Computed values

bilayer of GaSe-type GaInSe2 (Se-Ga-In-Se from the bottom) on SnSe2 in AbC BccB stacking, stacking listed bottom to top, anions in uppercase, layers strained to a common in-plane lattice constant | HSE06-D3(BJ) on r2SCAN+rVV10 geometries (remark: not checked against measurements; sensitive to the layer spacing, which this method didn't relax) | energy relative to AbC AbbA stacking: 8.79 meV per unit cell
bilayer of GaSe-type GaInS2 (S-In-Ga-S from the bottom) on HfSe2 in AbC CaaC stacking, stacking listed bottom to top, anions in uppercase, layers strained to a common in-plane lattice constant | optB86b-vdW (remark: not checked against measurements; sensitive to the choice of valence shells) | energy relative to AbC AbbA stacking: 78.31 meV per unit cell | interlayer spacing between the facing atomic planes: 3.616 Å